DFT results

Task: estimate the PET-MAD-S 1.6 (machine-learned potential) result for Ge11Si5 (No. 156).
Answer: ΔH_f 0.02 eV atom⁻¹

Task: estimate the r²SCAN+SOC result for RbSiH3 (P21/m).
Answer: ΔH_f -0.19 eV atom⁻¹

Q: What does r2SCAN give for BaLa2ZnO5 (No. 140)?
A: The ΔH_f is -3.07 eV atom⁻¹.

Q: What does vdW-DF2 give for ZrPtPd2 (P4/mmm)?
A: The ΔH_f is -0.86 eV atom⁻¹.

Q: What does PET-OMAD-S (machine-learned potential) give for Ti2PdTe3Se3 (No. 146) (remark: doubtful: it includes the strain energy of another functional's geometry)?
A: The ΔH_f is -0.68 eV atom⁻¹.

Task: estimate the r2SCAN result for CdMg2SeTe2 (No. 119).
Answer: ΔH_f -1.01 eV atom⁻¹

Q: What does HSE06 give for InB3Sb2As2 (Amm2)?
A: The ΔH_f is 0.37 eV atom⁻¹.

Q: What does r²SCAN+rVV10 give for MgV2Rh3 (No. 123)?
A: The ΔH_f is -0.43 eV atom⁻¹.

Q: What does PET-MAD-S 1.6 (machine-learned potential) give for Na2Ga2S2TeSe (No. 6)?
A: The ΔH_f is -0.84 eV atom⁻¹.

Task: estimate the LDA result for Hg2Mg3S2Te3 (No. 160) (remark: doubtful: it includes the strain energy of another functional's geometry).
Answer: ΔH_f -0.64 eV atom⁻¹

Q: What does r2SCAN give for YCoP2 (No. 119)?
A: The ΔH_f is -1.04 eV atom⁻¹.

Q: What does rVV10 give for Hf2ZrRuN4 (No. 99) (remark: doubtful: it includes the strain energy of another functional's geometry)?
A: The ΔH_f is -1.22 eV atom⁻¹.

Q: What does PBEsol give for NiCu3 (No. 65)?
A: The ΔH_f is 0.01 eV atom⁻¹.

Task: estimate the MACE-MPA-0 (machine-learned potential) result for Cs2NaTa3O9 (No. 164).
Answer: ΔH_f -2.60 eV atom⁻¹

Q: What does PET-OMAD-S (machine-learned potential) give for Na4Ca4As3P (No. 215)?
A: The ΔH_f is -0.84 eV atom⁻¹.

Q: What does RPA@r²SCAN give for half-Heusler HfIrSb?
A: The ΔH_f is -0.98 eV atom⁻¹.

Task: estimate the optB86b-vdW result for Cd6SeTe5 (P-4m2) (remark: doubtful: it includes the strain energy of another functional's geometry).
Answer: ΔH_f -0.39 eV atom⁻¹

Q: What does HSE06 give for Sn2C3Si3 (No. 35)?
A: The ΔH_f is 0.76 eV atom⁻¹.

Task: estimate the MACE-MPA-0 (machine-learned potential) result for CdIn2PbO6 (R3).
Answer: ΔH_f -1.41 eV atom⁻¹

Task: estimate the optB86b-vdW result for Zr2RuZn (P4/mmm).
Answer: ΔH_f -0.44 eV atom⁻¹

Task: estimate the SevenNet-0 (machine-learned potential) result for Cs2NaZnF6 (No. 225).
Answer: ΔH_f -2.40 eV atom⁻¹

Q: What does AM05 give for ZrTaFeAl3 (No. 160)?
A: The ΔH_f is -0.38 eV atom⁻¹.

Task: estimate the LDA result for dinickel silicide (No. 189) (remark: doubtful: it includes the strain energy of another functional's geometry).
Answer: ΔH_f -0.62 eV atom⁻¹
Experiment gives Ni2Si (δ, orthorhombic, Pnma) a formation enthalpy of -33.6 kcal/mol.

Task: estimate the PBEsol result for MnPd2Cu (No. 225).
Answer: ΔH_f -0.16 eV atom⁻¹

Task: estimate the vdW-DF-cx result for MgLaIr2Ge2 (No. 164) (remark: doubtful: it includes the strain energy of another functional's geometry).
Answer: ΔH_f -0.64 eV atom⁻¹

Q: What does PBEsol give for LiCd2AlSe4 (No. 82)?
A: The ΔH_f is -0.81 eV atom⁻¹.

Q: What does HSE06 give for HfMoN2 (No. 51) (remark: doubtful: it includes the strain energy of another functional's geometry)?
A: The ΔH_f is -1.03 eV atom⁻¹.

Task: estimate the PBEsol+D3(BJ) result for silver aluminum telluride (No. 84).
Answer: ΔH_f -0.07 eV atom⁻¹

Task: estimate the SOGGA result for Sn2ScSbS5 (No. 160) (remark: doubtful: it includes the strain energy of another functional's geometry).
Answer: ΔH_f -0.72 eV atom⁻¹

Q: What does r2SCAN give for AlLuO3 (No. 187)?
A: The ΔH_f is -3.14 eV atom⁻¹.

Q: What does SevenNet-l3i5 (machine-learned potential) give for MgPd2Ga (No. 123)?
A: The ΔH_f is -0.72 eV atom⁻¹.

Q: What does PBEsol give for Li2ZnGeS2Se2 (No. 5)?
A: The ΔH_f is -0.82 eV atom⁻¹.